First-principles data

At the r²SCAN level, Ga2Co4FeMo (#123) shows a mass density of 9.09 g/cm^3, an energy above the lowest-energy combination of other phases of 21 meV atom⁻¹, an E_coh of 4.53 eV atom⁻¹ and a total DOS at the Fermi energy of 0.31 per eV per atom. At the GGA-PBEsol level, PtZrH (#129) shows a mass density of 12.22 g/cm^3 and a total DOS at the Fermi energy of 0.30 per eV per atom. According to r²SCAN+U, Pt2Ni5O10 (#12) has a mass density of 7.59 g/cm^3 and an energy above the lowest-energy combination of other phases of 55 meV atom⁻¹. At the r²SCAN+rVV10 level, RuP3 (#2) shows a mass density of 5.31 g/cm^3, an energy above the lowest-energy combination of other phases of 91 meV atom⁻¹ and an E_coh of 4.86 eV atom⁻¹. According to r²SCAN+rVV10, ScTl3Br6 (#148) has a mass density of 5.52 g/cm^3, an energy above the lowest-energy combination of other phases of 43 meV atom⁻¹ and an E_coh of 3.35 eV atom⁻¹. According to GGA-PBE, Li2BF5 (#111) has a mass density of 1.42 g/cm^3, an energy above the lowest-energy combination of other phases of 25 meV atom⁻¹ and an E_coh of 4.85 eV atom⁻¹. According to r²SCAN, MnCoSe3 (#9) has a mass density of 4.82 g/cm^3, an energy above the lowest-energy combination of other phases of 266 meV atom⁻¹, an E_coh of 3.42 eV atom⁻¹ and a total DOS at the Fermi energy of 0.45 per eV per atom. According to r²SCAN, AlB4O6N (#186) has a mass density of 3.31 g/cm^3, an energy above the lowest-energy combination of other phases of -48 meV atom⁻¹ and an E_coh of 6.76 eV atom⁻¹. According to r²SCAN+D4, Ag2PSe3 (#149) has a mass density of 5.71 g/cm^3 and an energy above the lowest-energy combination of other phases of 36 meV atom⁻¹. At the r²SCAN level, NaMgBO3 (C2/c) shows a mass density of 2.97 g/cm^3, an energy above the lowest-energy combination of other phases of -5 meV atom⁻¹ and an E_coh of 5.54 eV atom⁻¹. According to r²SCAN, Pd2BaSi2 (#139) has a mass density of 6.23 g/cm^3, an E_coh of 4.60 eV atom⁻¹ and a total DOS at the Fermi energy of 0.48 per eV per atom. At the r²SCAN+U level, Fe2Ca3O6 (#139) shows a mass density of 3.97 g/cm^3. As measured, Bi2O3 (P21/c) has a cohesive energy of 1735.6 kJ/mol, or 3.5977 eV per atom (298 K, enthalpy of atomisation at 298.15 K). As measured, Bi2O3 (monoclinic, P21/c) has a density of 9200 kg/m³, or 9.2 g/cm³. At the r²SCAN level, Bi2O3 (P-3m1) shows a mass density of 10.10 g/cm^3, an energy above the lowest-energy combination of other phases of 103 meV atom⁻¹ and an E_coh of 3.80 eV atom⁻¹. At the r²SCAN+U level, CrLaO4 (#180) shows a mass density of 4.03 g/cm^3 and an energy above the lowest-energy combination of other phases of 56 meV atom⁻¹. According to r²SCAN, AuRbC2 (#123) has a mass density of 4.86 g/cm^3, an energy above the lowest-energy combination of other phases of 309 meV atom⁻¹ and an E_coh of 4.72 eV atom⁻¹. At the r²SCAN+rVV10 level, CaRbH3 (#221) shows a mass density of 2.36 g/cm^3, an energy above the lowest-energy combination of other phases of 13 meV atom⁻¹ and an E_coh of 2.53 eV atom⁻¹. In the lab, KH (Fm-3m) shows a density of 1.43 g/cm³ (B1) and a cohesive energy of 1.89 eV per atom. According to r²SCAN, rock-salt KH has a mass density of 1.47 g/cm^3, an energy above the lowest-energy combination of other phases of -90 meV atom⁻¹ and an E_coh of 1.88 eV atom⁻¹. According to r²SCAN+U, Mn3O2F2 (#109) has a mass density of 4.24 g/cm^3 and an energy above the lowest-energy combination of other phases of 57 meV atom⁻¹. When WN (P-6m2) is measured, the density is 15940 kg/m³ (hexagonal). At the r²SCAN level, delta-WN (#187) shows a mass density of 16.13 g/cm^3, an E_coh of 6.53 eV atom⁻¹ and a total DOS at the Fermi energy of 0.492 per eV per atom. According to r²SCAN, BaLaNbVO6 (Pccm) has a mass density of 6.57 g/cm^3 and an E_coh of 6.61 eV atom⁻¹. According to r²SCAN, ordered Na0.5Li0.5N3 (#12) has a mass density of 1.91 g/cm^3 and an E_coh of 4.06 eV atom⁻¹. At the r²SCAN level, BaMg2N2 (P-3m1) shows a mass density of 4.52 g/cm^3 and an E_coh of 3.75 eV atom⁻¹. According to r²SCAN+U, Fe4Al3CrO12 (R3) has a mass density of 4.82 g/cm^3 and an energy above the lowest-energy combination of other phases of 25 meV atom⁻¹. According to r²SCAN, H2B4O7 (P21) has a mass density of 2.85 g/cm^3, an energy above the lowest-energy combination of other phases of 57 meV atom⁻¹ and an E_coh of 5.95 eV atom⁻¹. At the r²SCAN+U level, Fe2BaSi2O8 (#147) shows a mass density of 3.54 g/cm^3 and an energy above the lowest-energy combination of other phases of 29 meV atom⁻¹. At the r²SCAN level, Cu3SbSe3 (#148) shows a mass density of 6.01 g/cm^3 and an E_coh of 3.25 eV atom⁻¹. According to r²SCAN, InNaF4 (#1) has a mass density of 5.31 g/cm^3 and an E_coh of 4.03 eV atom⁻¹. At the r²SCAN+rVV10 level, P-WCu2S4 shows a mass density of 4.85 g/cm^3 and an E_coh of 4.65 eV atom⁻¹. According to r²SCAN, Co2Nb4C (#227) has a mass density of 8.35 g/cm^3, an energy above the lowest-energy combination of other phases of 25 meV atom⁻¹, an E_coh of 6.41 eV atom⁻¹ and a total DOS at the Fermi energy of 0.72 per eV per atom. At the r²SCAN level, Na2GeTeO6 (#14) shows a mass density of 5.50 g/cm^3 and an E_coh of 4.11 eV atom⁻¹. According to GGA-PBE, MoMgSr2O6 (#12) has a mass density of 5.14 g/cm^3, an energy above the lowest-energy combination of other phases of -11 meV atom⁻¹ and an E_coh of 5.62 eV atom⁻¹. At the r²SCAN level, Ni2Sc2Si (#71) shows a mass density of 5.12 g/cm^3, an energy above the lowest-energy combination of other phases of 20 meV atom⁻¹, an E_coh of 5.12 eV atom⁻¹ and a total DOS at the Fermi energy of 0.74 per eV per atom.